Calculated properties

crystal	space group	case	measured	functional	calculated energy band gap [eV]
ordered AlP0.25As0.25Sb0.5(010) surface	Cm	8.3 Å film	-	r²SCAN	1.23
ordered InP0.5As0.5(11-20) surface	R3m	4.3 Å film	-	HSE06	2.35
ordered AlP0.75As0.25	Cm	-	-	GGA-PBEsol	1.33
PdAg2ZnAl4(010) surface	Amm2	7.4 Å film	-	GGA-PBE	0.00
RhCuF8(100) surface	Imm2	6.2 Å film	-	GGA-PBEsol	0.00
ordered In0.5Ga0.25Al0.25Sb(010) surface	Cm	9.1 Å film	-	r2SCAN+D3(BJ)	1.00
GaAl2As2P	P3m1	(11-20) surface, 5.9 Å film	-	HSE06@PBE	1.09
CdSbS2Cl(001) surface	Pnma	19.2 Å film	-	PBE+D3	0.91
ordered Mg0.75Hg0.25S0.25Te0.75(11-20) surface	P3m1	6.7 Å film	-	HSE06@PBE	2.63
Li2AgCl3	Immm	(010) surface, 13.1 Å film	-	GGA-PBEsol	2.79
NaLiC2	Imm2	(100) surface, 4.1 Å film	-	HSE06@PBE	4.85
beta-Si3N4(0001) surface	-	4.4 Å film	bulk Si3N4 (amorphous): band gap = 5.0 eV (298 K)	r2SCAN+D3(BJ)	1.57